According to HSE06, cubic intermetallic MgAuBi (space group No. 216) has a calculated band gap of 0.0 eV. According to r2SCAN, tetragonal strontium platinum gold antimonide Sr$_2$Pt$_3$AuSb$_4$ (space group No. 115) has a bare Drude plasma energy of 4.14 eV, a lowest principal unscreened plasma frequency of 3.28 eV, a lowest plasmon excitation energy of 13.58 eV, a negative of the ratio of the real to the imaginary part of the permittivity at 633 nm of 0.20, a total solar absorptance of an opaque surface of 43 % and a T$_{lum}$ (film thickness 10 nm) of 37 %. At the HSE06 level, rhombohedral LiKB$_2$Br$_8$ (space group No. 148) shows a calculated band gap of 6.0 eV. At the r2SCAN level, CsCl-type RhGd shows an interband ε$_2$ at 0.5 eV of 93, an interband ε$_2$ at 0.75 eV of 59, an interband ε$_2$ at 1 eV of 35, an interband ε$_2$ at 1.25 eV of 25, an interband ε$_2$ at 1.5 eV of 19 and an interband ε$_2$ at 2 eV of 11. At the r²SCAN+rVV10 shifted to the HSE06 gap level, C13H9BF2N2S (space group Cc) shows a refractive index (589 nm, 28° from c) of 1.67, an index of refraction at 48° to the a-axis for a wavelength of 589 nm of 2.77 and a n$_b$(589 nm) of 2.84. At the r²SCAN+rVV10 level, triclinic C$_{11}$H$_{10}$CuN$_4$O$_5$ (space group No. 2) shows a ⟨V$_{Bader}$⟩(Cu) of 10.6 Å3, a ⟨V$_{Bader}$⟩(C) of 8.3 Å3, a ⟨V$_{Bader}$⟩(O) of 16.4 Å3, a ⟨V$_{Bader}$⟩(N) of 14.0 Å3 and a ⟨V$_{Bader}$⟩(H) of 4.3 Å3. At the HSE06 level, tetragonal silver magnesium aluminum sulfide Ag$_2$MgAlS$_4$ (space group No. 82) shows a maximum absolute site-projected moment within Ag spheres of 0.18 Bohr magnetons and a maximum absolute site-projected moment within S spheres of 0.11 Bohr magnetons. At the r²SCAN+rVV10 shifted to the HSE06 gap level, monoclinic C$_4$H$_6$CuO$_6$ (space group No. 14) shows an index of refraction at 5° to the a-axis for a wavelength of 589 nm of 1.58, a n$_b$(589 nm) of 1.64 and a refractive index at 589 nm nearly normal to the ab plane of 1.68. At the r²SCAN+rVV10 shifted to the HSE06 gap level, RbSmHgTe3 (space group Cmcm) shows a static refractive index n(0) of 2.73, a high-frequency relative permittivity of 7.45, a real refractive index (589 nm) of 3.19, a Δn (long-wavelength limit) of 0.214, a birefringence Δn at 589 nm of 0.331 and an optical absorption edge at 1 μm⁻¹ (direct transitions only) of 1.85 eV. According to r2SCAN, orthorhombic lanthanum palladium germanide La$_3$Pd$_5$Ge (space group No. 74) has a principal component of the electric field gradient at the germanium site of -2.02 ×10²¹ V/m², a Ge-site field-gradient asymmetry parameter of 0.77, a Ge quadrupolar coupling magnitude of 9.58 MHz and a Ge NQR frequency ν$_{NQR}$ (highest line) of 1.52 MHz. According to r²SCAN+U, CoTaNbO₆ (space group P4₂nm, No. 102) has a rate of change of the band gap with pressure of -7.5 meV/GPa, a calculated band gap volume deformation potential of 1.50 eV, a calculated change in the smallest direct energy gap per unit volumetric strain of 0.85 eV, a logarithmic volume derivative of the magnetic moment of 0.08 and an inverse volume compressibility of 200 GPa. According to r2SCAN, tetragonal cerium tungsten nitride Ce$_2$WN$_4$ (space group No. 139) has a free-carrier plasma frequency of 1.59 eV, a root-mean-square Fermi velocity of 1.45 ×10⁵ m/s, a λ × ρ$_0$ of 40.5 ×10⁻¹⁶ Ω m², a lowest free-carrier plasma energy of 1.53 eV, a maximum plasma frequency of 1.70 eV and a ρ × λ (best axis) of 36.4 ×10⁻¹⁶ Ω m². According to r2SCAN, orthorhombic intermetallic Mg$_4$NiSn (space group No. 71) has a stiffness coefficient c$_{44}$ of 32.8 GPa, a stiffness coefficient c$_{55}$ of 4.5 GPa and a stiffness coefficient c$_{66}$ of 8.5 GPa. At the r2SCAN level, hexagonal ordered UGa$_{1.5}$Al$_{0.5}$ (space group No. 194) shows a wavelength at the reflectance minimum of 670 nm and a reflectivity at the dip wavelength of 55 %. At the r2SCAN level, orthorhombic intermetallic Y$_2$Zn$_5$Sn (space group No. 63) shows a real permittivity ε′ at 633 nm of -3.2 and an imaginary part of the relative permittivity at 633 nm of 22. At the r2SCAN level, tetragonal YKC$_8$O$_8$ (space group No. 124) shows an in-plane electron effective mass m*$_{ab}$ of 1.4 m_e and an electron m* (∥ c) of 1.3 m_e. At the r2SCAN level, trigonal plutonium zinc phosphide PuZn$_2$P$_2$ (space group No. 164) shows a calculated E$_g$ (with SOC) of 0.00 eV. At the r2SCAN level, orthorhombic intermetallic Sc$_3$Mg$_2$Ir (space group No. 65) shows a calculated band gap of 0.0 eV. According to r²SCAN+rVV10, tetragonal cesium lithium mercury selenide CsLiHgSe$_2$ (space group No. 119) has an electron density-of-states effective mass of 0.19 m_e, an effective density of states for electrons at T = 300 K of 2.1e+18 per cm³, an energy separation between the two lowest conduction bands of 2.17 eV, a hole effective mass of 0.96 m_e, a DOS effective mass m*$_{DOS}$ (holes) of 1.1 m_e and a N$_V$ (300 K) of 2.8e+19 per cm³. At the r²SCAN+rVV10 level, Fe4Te3Se (space group Imm2) shows a magnetization M of 0.0 μ_B/atom. According to r2SCAN, cubic hafnium iron silicide Hf$_6$Fe$_{16}$Si$_7$ (space group No. 225) has a per-atom electron population of the occupied Hf(5d) states of 3.2, an occupied Hf 5d band centre relative to E$_F$ of -2.23 eV, a per-atom electron population of the occupied Fe(3d) states of 6.8, an occupied Fe 3d band centre relative to E$_F$ of -2.60 eV, a per-atom electron population of the occupied Si(3p) states of 3.2 and an occupied Si 3p band centre relative to E$_F$ of -4.20 eV. According to r²SCAN+U, double perovskite TiCoPr$_2$O$_6$ (remark: 4f levels left out) has an E above hull of 0.0 meV/atom, a D$_{calc}$ of 6.58 g/cc and a total magnetization excluding 4f moments of 0.00 μB per formula unit. At the r²SCAN+U level, monoclinic Mo$_3$VFeMgO$_{14}$ (space group No. 4) shows a principal component of the electric field gradient at the vanadium site of 3.98 ×10²¹ V/m², a V-site field-gradient asymmetry parameter of 0.29, a V quadrupolar coupling magnitude of 5.01 MHz and a V NQR frequency ν$_{NQR}$ (highest line) of 1.06 MHz. According to r²SCAN+U, monoclinic strontium vanadium oxide SrV$_3$O$_8$ (space group No. 12) has a m* of holes at 8° from the c-axis of 4.2 m_e, a m$_h$* (∥ b) of 20 m_e and a hole effective mass at 8° from the a* axis of 41 m_e.